First-principles data

optB88-vdW//r2SCAN+rVV10 run on bare (100) face of TiN, reaction MoCl5 → MoCl4* + Cl* at a full inhibitor layer of butyltrihydroxysilane (bound by Si(nBu)(OH)3 → SiC4H11O3* + ½ H2; 5.6 per nm²), 1.78 nm² cell (remark: not checked against measurements; a surface atom is drawn up, over an unknown barrier; from a constrained structure, not a true saddle) finished: transition-state energy (relative to the separated reactants) = 4.52 eV, shift of the transition-state energy by the inhibitor (inhibited less uninhibited surface, each at its best site) = 9.59 eV
r2SCAN+rVV10 run on a single Mo adatom on Co(0001) with Ge in a quarter of its top layer (remark: not checked against measurements; functionals disagree on its spin; the added element's arrangement is assumed) finished: hopping diffusion barrier in the easiest direction = 0.334 eV, barrier for exchange with a surface atom = 0.504 eV
RPBE run on an O vacancy near the interface of amorphous HfO2 on amorphous InGaZn4O7, 0.6 Å into the amorphous InGaZn4O7 from interface 1, total charge 0, reaction: the O vacancy + H2 → 2 H on its cations (remark: one path at one site in one model; the H2 is bound to the site; the products have a lower arrangement; not checked against measurements) finished: reverse barrier = 1.40 eV
optB88-vdW//rev-vdW-DF2 run on reaction H2O* + Cl* → HCl* + OH* on Si-terminated NiSi2(111) (remark: not checked against measurements) finished: reaction energy (each species adsorbed separately) = 0.18 eV
optB88-vdW//rev-vdW-DF2 run on CO adsorbed on Rh(111) precovered with 6.0 O per nm², 1.01 nm² cell (remark: the same calculation in rev-vdW-DF2 missed its lab check on clean surfaces) finished: adsorption energy (negative if bound) = -1.87 eV, change in adsorption energy from the clean surface (positive if weaker) = 0.14 eV
PBEsol ΔSCF on r2SCAN+rVV10 geometries run on bare monoclinic HfO2(-111), C atom (bonded to 3 H and N; C-N 1.48 Å) of intact adsorbed SiMe3(NMe2), coverage 0.76 per nm² (remark: its lab check passed, but had no case like this) finished: core-level C 1s binding energy (from the vacuum level of the adsorbate-free surface, calibrated to one measured line) = 290.96 eV
rev-vdW-DF2//r2SCAN+rVV10 run on Cu (111), bare, tetrakis(ethylmethylamido)hafnium adsorbed on a full inhibitor layer of acetylacetone (enol) (bound by Hacac → C5H7O2* + ½ H2; 2.7 per nm²), less one molecule per cell,, 1.48 nm² cell (remark: not checked against measurements) finished: molecular adsorption energy (negative if bound) = -0.97 eV
r2SCAN+rVV10 run on bilayer of α-In2Se3-type Ga2Se3 (fourfold side down) in AbBcA CaAbC stacking, sites lettered from the bottom, anions in capitals finished: interlayer spacing between the facing atomic planes = 3.291 Å, interlayer breathing mode of rigid layers = 22.7 cm-1
HSE06-D3(BJ)//r2SCAN+rVV10 run on H-capped (2×2) InP(001), reaction Si2H6(g) + H* → SiH3* + SiH4(g) (exchange with a surface group; the molecule's Si atom bonds to the surface group's H atom, and the rest of the molecule stays on the surface) at a surface P atom, one H on each dimer, 1.39 nm² cell (remark: its k-points omit Γ, so the gap may be too wide) finished: lowest unoccupied level of the slab (after the step, with any gaseous product gone, relative to vacuum) = -3.34 eV
r2SCAN+rVV10//rev-vdW-DF2 run on CO adsorbed on Si-terminated CoSi2(111) precovered with 3.6 CO per nm², 1.12 nm² cell (remark: the same calculation in rev-vdW-DF2 missed its lab check on clean surfaces) finished: adsorption energy (negative if bound) = -1.06 eV, change in adsorption energy from the clean surface (positive if weaker) = 0.69 eV
binary-encounter-Bethe (BEB) theory on Hartree-Fock orbitals with an ωB97M-V threshold run on gaseous Ni(OH), name: hydroxonickel (remark: not checked against measurements; Hartree-Fock's electronic state may differ from DFT's) finished: total electron-impact ionization cross section at 70 eV = 4.95 Å², total electron-impact ionization cross section at 100 eV = 5.01 Å², total electron-impact ionization cross section at 200 eV = 4.40 Å², total electron-impact ionization cross section at 500 eV = 2.93 Å², total electron-impact ionization cross section at 1000 eV = 1.90 Å²
B2GP-PLYP-D3(BJ)//ωB97X-D3(BJ) run on electron-impact fragmentation of MoOS2 gas into the cation MoS2⁺ and the atomic anion O⁻ (remark: not checked against measurements; the double hybrid and the other functionals disagree; spin-contaminated) finished: thermochemical threshold energy at 0 K = 13.26 eV
HSE06 on r2SCAN+rVV10 geometries run on Sc_Ga–O_N pair at the 180° (10-10) domain wall in wurtzite GaN, the zigzag inversion boundary IDB*, charge +1, defect at (0.333, 0.667, 0) and (-0.333, 0.333, 0) of the non-polar parent's cell, one defect per 99 Å² of wall, wall moving held flat (remark: not checked against measurements; the path didn't fully converge; uncorrected for its images' field, which can attract the wall) finished: highest overall climb for the wall to pass the defect (easier direction) = 3.695 eV, highest overall climb for the wall to pass the defect (harder direction) = 3.712 eV
r2SCAN-D4/SMD//B3LYP-D4 with no outer waters run on aqueous conversion of [Co(C2H4O7P2)(H2O)4]²⁻ (octahedral, quartet, ligand bound by 2 phosphoryl O, protonated at alcohol O) to [Co(C2H5O7P2)(OH)(H2O)]²⁻ (tetrahedral, quartet, ligand bound by 2 phosphoryl O, protonated at alcohol O and phosphoryl O), balanced by liquid water; ligand, in any protonation state: 1-hydroxyethane-1,1-diphosphonate (remark: not checked against measurements) finished: standard Gibbs energy change at 25 °C = 10.2 kJ/mol
r²SCAN run on amorphous In-Ga-O with In:Ga = 3:1, Ga atom (bonded to 5 O at 1.82 to 2.10 Å), defect-free, quenched sample 4 (remark: such values missed their lab check; a learned potential made the glass) finished: quadrupole coupling C_Q of ⁷¹Ga = 16.0 MHz, field-gradient asymmetry η = 0.80
binary-encounter-Bethe (BEB) theory on Hartree-Fock orbitals with an ωB97M-V threshold run on gaseous CH3C≡CH, name: propyne finished: peak total electron-impact ionization cross section = 7.05 Å²
HSE06 run on beta-Ga2O3, C substituting for O, on the O site with 3 Ga neighbours at a mean 1.91 Å, net spin 1 μB at charge +3 and 0 μB at charge +2, in a metastable form at charge +2 (remark: it has rearranged away from the named sites; one charge is never the lowest (negative U)) finished: mass-weighted displacement ΔQ between the charge states (+3/+2) = 4.24 amu^½ Å, largest displacement of an atom between the charge states (+3/+2) = 0.33 Å
scalar-relativistic LDA run on isolated neutral Cl–Ga atom pair, lowest electronic state found, relative to the separate atoms (remark: not checked against measurements) finished: interaction energy (1.8 Å apart) = -3.940 eV, interaction energy (2 Å apart) = -5.281 eV
B2GP-PLYP-D3(BJ)//ωB97X-D3(BJ) run on gas-phase dissociative ionization e⁻ + NEt3 → CH3CHN(CH2CH3)2⁺ + H + 2 e⁻, parent molecule: triethylamine (remark: this method's mean absolute error is over its lab check's limit) finished: thermochemical threshold energy at 0 K = 8.54 eV
scalar-relativistic CCSD(T) run on an isolated pair of neutral Kr and Pb atoms, lowest electronic state found, classical scattering by the repulsive part of the potential, by centre-of-mass energy (remark: not checked against measurements) finished: momentum-transfer cross section (at 100 eV) = 5.65 Å², momentum-transfer cross section (at 300 eV) = 3.53 Å², momentum-transfer cross section (at 1000 eV) = 2.00 Å², momentum-transfer cross section (at 3000 eV) = 1.09 Å²
dielectric-dependent range-separated hybrid r2SCAN run on Bi_Ga in free-standing monolayer GaS finished: most stable charge with Fermi level in mid gap = 0.00 e, highest stable charge = 2 e, lowest stable charge = -2 e
HISS run on Si dangling bond back-bonded to one Ge, one O and one Si near the interface of HfO2/SiO2 on Si0.75Ge0.25(001) pseudomorphically strained to Si, 0.6 Å into the Si0.75Ge0.25 from interface 1, the upper (001) face of Si0.75Ge0.25 against SiO2, total charge 0, reaction: Si• + HCl → Si-Cl + H (remark: one path at one site in one model; the molecule starts bonded to another atom; the released atom ends up bonded, not free; an end point may not be fully relaxed; not checked against measurements) finished: energy of the initial state relative to the neutral dangling bond alone and HCl in the gas = -0.56 eV
r²SCAN run on low-density non-crystalline InGaZnO4 (mass density 4.75 g/cm³), O atom (bonded to 1 In and 2 Ga; 2.28 Å from the defect) at an O vacancy holding one H (charge +1; as H on metal; the missing O was bonded to 2 In and 1 Ga; nearest metals Ga at 1.8 Å, In at 2.3 Å, In at 2.4 Å, Ga at 3.3 Å and Zn at 3.4 Å) (remark: such values missed their lab check; a learned potential made the glass) finished: quadrupole coupling C_Q of ¹⁷O = 6.47 MHz, field-gradient asymmetry η = 0.42
ωB97M-V//ωB97X-D3(BJ) run on electron-impact fragmentation of RuF3 gas into the cation RuF2⁺ and the atomic anion F⁻ (remark: not checked against measurements) finished: thermochemical threshold energy at 0 K = 10.15 eV